| formula | space group | functional | result |
|---|---|---|---|
| C12H9AuCl3N3 | P-1 | r2SCAN+rVV10 | nearest-neighbour C–H distance 1.08 angstrom; nearest-neighbour C–N distance 1.32 angstrom; smallest carbon–carbon separation d_min 1.35 angstrom; nearest-neighbour Au–C distance 1.99 angstrom; nearest-neighbour Au–Cl distance 2.31 angstrom |
| Ag2NiTe6V2 | P-1 | r2SCAN+rVV10 | nearest-neighbour Ni–Te distance 2.57 angstrom; nearest-neighbour Ag–Te distance 2.67 angstrom; nearest-neighbour V–Te distance 2.69 angstrom |
| Ir4La2Si3Sn | P-4m2 | DFT-r2SCAN | nearest-neighbour Ir–Si distance 2.39 angstrom; nearest-neighbour Ir–Sn distance 2.59 angstrom; nearest-neighbour La–Ir distance 3.20 angstrom |
| Cu3F8Ga | C2 | DFT-r2SCAN | nearest-neighbour Ga–F distance 1.85 angstrom; nearest-neighbour Cu–F distance 1.93 angstrom |
| RhSiZr | P-62m | DFT-r2SCAN | nearest-neighbour Rh–Si distance 2.49 angstrom; nearest-neighbour Zr–Si distance 2.76 angstrom |
| Li4O6TaY | C2 | DFT-r2SCAN | nearest-neighbour Ta–O distance 1.98 angstrom; nearest-neighbour Li–O distance 2.02 angstrom; nearest-neighbour Y–O distance 2.23 angstrom |
| RhSc5Zn4 | P4/mmm | DFT-r2SCAN | nearest-neighbour Sc–Rh distance 2.80 angstrom; nearest-neighbour Sc–Zn distance 2.87 angstrom |
| Sr5Rh2Ag | I4/mcm | DFT-r2SCAN | smallest rhodium–rhodium separation d_min 2.68 angstrom; nearest-neighbour Sr–Rh distance 3.12 angstrom; nearest-neighbour Sr–Ag distance 3.52 angstrom |
| Y2SbTe | R-3m | r2SCAN+rVV10 | nearest-neighbour Y–Sb distance 3.04 angstrom; nearest-neighbour Y–Te distance 3.13 angstrom |
| Au2SnSb | R-3m | DFT-r2SCAN | nearest-neighbour Au–Sb distance 2.85 angstrom; nearest-neighbour Au–Sn distance 2.85 angstrom |
| Sc2Ni9Zn | P4/mmm | DFT-r2SCAN | smallest nickel–nickel separation d_min 2.47 angstrom; nearest-neighbour Ni–Zn distance 2.47 angstrom; nearest-neighbour Sc–Ni distance 2.58 angstrom |
| BaAg2BiS4 | I-42m | r2SCAN+rVV10 | nearest-neighbour Ag–S distance 2.54 angstrom; nearest-neighbour Bi–S distance 2.73 angstrom; nearest-neighbour Ba–S distance 3.19 angstrom |
| GeIrLiZr | F-43m | DFT-r2SCAN | nearest-neighbour Li–Ge distance 2.71 angstrom; nearest-neighbour Li–Zr distance 2.71 angstrom; nearest-neighbour Zr–Ir distance 2.71 angstrom |
| Ca3C3Se | P3m1 | DFT-r2SCAN | smallest carbon–carbon separation d_min 1.32 angstrom; nearest-neighbour Ca–C distance 2.34 angstrom; nearest-neighbour Ca–Se distance 2.83 angstrom |
| ordered Ag3In0.8Ga0.2 | P4/mmm | DFT-r2SCAN | smallest silver–silver separation d_min 2.86 angstrom; nearest-neighbour Ag–Ga distance 2.86 angstrom; nearest-neighbour Ag–In distance 2.96 angstrom |
| RhAu2Bi4 | C2/m | r2SCAN+rVV10 | nearest-neighbour Rh–Bi distance 2.74 angstrom; nearest-neighbour Au–Bi distance 2.82 angstrom |